DFT results

[vdW-DF3-opt2] MgSc3O (space group Cmcm) (remark: doubtful: it includes the strain energy of another functional's geometry): energy relative to the Pm-3m structure = 60.44 meV/atom
[rSCAN] lanthanum antimonide (LaSb) (space group P6_3/mmc) (remark: doubtful: it includes the strain energy of another functional's geometry): energy relative to the Pm-3m structure = -70.89 meV/atom
[PBEsol+SOC] Ni3Fe (space group Pmmm) (remark: doubtful: it includes the strain energy of another functional's geometry): energy relative to the Pm-3m structure = 34.68 meV/atom
[DFT (PBEsol)] cubic perovskite potassium tantalate, started as P4mm: energy relative to the Pm-3m structure = 0.00 meV/atom, Poisson's ratio (Hill average) = 0.239, longitudinal speed of sound in a polycrystal = 7.325 km/s, transverse speed of sound in a polycrystal = 4.290 km/s, elastic Debye temperature = 606.9 K [experiment: Poisson's ratio = 0.27, Debye temperature = 311 K (single crystal)]
[r2SCAN meta-GGA] PbHfS3 (space group R3m): energy relative to the Pm-3m structure = -111.9 meV/atom
[RPA@r2SCAN] CdAg3 (space group C2/m): energy relative to the Pm-3m structure = 15.07 meV/atom